First-principles data

With PET-MAD-S 1.6 (machine-learned potential), we obtain for hexagonal diamond silicon (space group No. 194) an elastic constant C44 of 45.97 GPa, a Poisson's ratio (Hill average) of 0.237, a Vickers hardness (empirical estimate) of 8.382 GPa, a longitudinal speed of sound in a polycrystal of 8.359 km/s, a transverse speed of sound in a polycrystal of 4.905 km/s and an elastic Debye temperature of 594.3 K. When Si (Fd-3m) is measured, the Poisson's ratio is 0.279, the microindentation hardness is 1150 kgf/mm², the longitudinal speed of sound is 9.1 km/s and the transverse speed of sound is 5.35 km/s (298 K, isotropic average from elastic moduli). When Si (phase not stated) is measured, the Debye temperature is 658 K (1 to 100 K, calorimetric).

Calculations on rhombohedral barium titanate with rigid-ion Morse (force field) (remark: doubtful) yield a longitudinal speed of sound in a polycrystal of 6.804 km/s, a transverse speed of sound in a polycrystal of 3.807 km/s and an elastic Debye temperature of 539.1 K. In experiments on BaTiO3 (P4mm), the longitudinal speed of sound is 5.3 km/s (piezoelectric transducer material) and the transverse speed of sound is 3160 m/s (298 K, poled ceramic, constant D (piezoelectrically stiffened)).

Calculations on a nanosheet of indium monoselenide (biaxially strained in plane by +1%) with HSE06 hybrid DFT yield an ionization energy of 6.4 eV.

Calculations on monoclinic TeMo3O12 (space group No. 6) with rVV10 yield a mean distance from the Te site to its 5 nearest neighbours of 1.965 Å.